Simulation summary

Crystal; Space group; System; Functional; Remark; Result
tetragonal Sc2CF; I4_1/amd; -; DFT (PBEsol); -; volume per atom 12.4 Å3/atom
tetragonal SrCa4O4(O2); I4/mmm; (114) face; r2SCAN meta-GGA; -; surface energy per unit area 0.89 J/m^2
orthorhombic BaY2Te4; Pnma; -; HSE06 hybrid DFT; -; computed bandgap energy 1.41 eV
orthorhombic Zn2OS; Pna2_1; -; the study of doping limits (r2SCAN, against HSE06's band edges); -; "lowest Fermi level attainable by p-type doping, referenced to the VBM 0.52 eV; n-type doping limit below the CBM -0.75 eV"
rhombohedral Zr3(CN2)N3; R3m; -; r2SCAN meta-GGA; the magnetic order is undecided; magnetization M 0.11 Bohr magnetons per atom
CoNi3Pt2; P2/c; -; r2SCAN meta-GGA; -; "G 92 GPa; Young's modulus 242 GPa"
monoclinic La2Cu(SeO3)4; P2_1/c; (100) face; r2SCAN+U+rVV10; -; ionization potential 6.71 eV
Hf2N2Po; Immm; -; r2SCAN meta-GGA; -; volume per atom 19.8 Å3/atom
rhombohedral Y2Ir5B2; R-3m; -; r2SCAN meta-GGA; -; incompressibility 231 GPa
tetragonal SmTcGe; P4/nmm; -; r2SCAN meta-GGA; -; E_form -0.53 eV atom⁻¹
orthorhombic CsGaAs4; Pnma; -; HSE06 hybrid DFT; -; computed minimum vertical gap between the valence and conduction bands 0.84 eV
tetragonal Rb6Mg2O5; P4_2/mnm; -; HSE06 hybrid DFT; -; volume per atom 23.2 Å3/atom
monoclinic Bi2Mg3O6; C2/m; -; r2SCAN meta-GGA; -; volume per atom 17.6 Å3/atom
NaCuI2; P3m1; -; r2SCAN meta-GGA; -; computed minimum vertical gap between the valence and conduction bands 1.91 eV
cubic Mn4GaSe8; F-43m; -; r2SCAN+rVV10; -; "ρ 5.42 g/cc; energy relative to competing phases 22 meV atom⁻¹; cohesive energy Ec 3.69 eV atom⁻¹; electronic density of states at the Fermi level N(EF) 0.23 per eV per atom"
orthorhombic thulium hafnate; Ama2; -; r2SCAN, of the electrons alone, at long wavelengths; -; "optical refractive index 2.048; refractive index anisotropy (Δn) 0.050"
tetragonal Mn2TiO6; P4_2/mnm; -; r2SCAN+U; -; volume per atom 9.7 Å3/atom
tetragonal CaPd9Hg2; I4/mmm; -; r2SCAN meta-GGA; -; "ρ 11.78 g/cc; energy relative to competing phases 30 meV atom⁻¹; cohesive energy Ec 3.60 eV atom⁻¹; electronic density of states at the Fermi level N(EF) 0.93 per eV per atom"
monoclinic Zn3FeTa2N6; P2_1; -; r2SCAN meta-GGA; -; computed bandgap energy 0.66 eV
Sr5CuIn2; Ima2; (100) surface; r2SCAN meta-GGA; -; Ead (intact NH3, r2SCAN) -0.73 eV
cubic Ta3Sb; Pm-3n; H_i; r2SCAN meta-GGA; -; "binding energy for single-H insertion 0.11 eV; V(host + one H atom) − V(host) 2.3 Å^3; M_tot(host cell + one H atom) − M_tot(host cell) 0.00 μB"
monoclinic BiSbO2S; P2_1/m; V_O; the study of a defect in HSE06 (with r2SCAN+rVV10's lattice and size correction); -; "EC − ED (HSE06) 0.54 eV; distance of the deepest anion-vacancy transition level from the closest band edge in HSE06 0.54 eV"
In3GaS6; I41/amd; -; r2SCAN+rVV10; -; volume per atom 22.4 Å3/atom
tetragonal BaBe2N2; I4/mcm; (001) face; r2SCAN+rVV10; -; ionization potential 1.30 eV